First-principles data

Formula; Symmetry; Theory; Result
SrAcZn2 intermetallic; Fm-3m; DFT-r2SCAN; "permittivity at 633 nm (ε1) -4.6; permittivity at 633 nm (ε2) 21"
cobalt rhodium antimonide (CoRhSb2); P-3m1; DFT-r2SCAN; "field gradient Vzz (Sb) 8.82 ×10²¹ V/m²; field gradient's asymmetry (Sb) 0.02; quadrupole coupling size (Sb) 116 MHz; highest NQR line (Sb) 34.7 MHz"
CaCuZn11 intermetallic; C2/m; DFT-r2SCAN; "absorption of a small sphere in water (400 to 700 nm) 10 μm²/μm³; absorption of a small sphere in water (700 to 1350 nm) 2.8 μm²/μm³"
Ni(OH)2; P-3m1; r²SCAN+U+rVV10; magnetic moment 0.00 μB per atom
MgCu2Al5 intermetallic; Immm; DFT-r2SCAN; "permittivity at 633 nm (ε1) -24; permittivity at 633 nm (ε2) 35"
sodium neodymium plutonium sulfide (Na4NdPu3S8); R-3m; DFT-r2SCAN; formation energy -1.98 eV per atom
barium ytterbium indium selenide (Ba2YbInSe5); Cmc2_1; r²SCAN+rVV10; formation energy -1.84 eV per atom
SrCu intermetallic; P6_3/mmc; r²SCAN+rVV10; "elastic constant (C11) 55.7 GPa; elastic constant (C12) 23.3 GPa; elastic constant (C13) 13.2 GPa; elastic constant (C33) 35.3 GPa; elastic constant (C44) 6.5 GPa"
La6Bi3AsTe2; C2/m; r²SCAN+rVV10; "mean Bader basin volume (La) 24.7 Å³; mean Bader basin volume (Bi) 45.9 Å³; mean Bader basin volume (As) 38.6 Å³; mean Bader basin volume (Te) 43.3 Å³"
WTeS; F-43m; DFT-r2SCAN; "absorption of a small sphere in water (400 to 700 nm) 10 μm²/μm³; absorption of a small sphere in water (700 to 1350 nm) 7.9 μm²/μm³"
NbVO4; C2221; r²SCAN+U; "field gradient Vzz (Nb) -4.95 ×10²¹ V/m²; field gradient's asymmetry (Nb) 0.10; quadrupole coupling size (Nb) 38.3 MHz; highest NQR line (Nb) 6.38 MHz; field gradient Vzz (V) -5.59 ×10²¹ V/m²; field gradient's asymmetry (V) 0.52"
AuZn3Ga intermetallic; P2_1; DFT-r2SCAN; "mean Bader basin volume (Au) 22.3 Å³; mean Bader basin volume (Zn) 13.9 Å³; mean Bader basin volume (Ga) 16.2 Å³"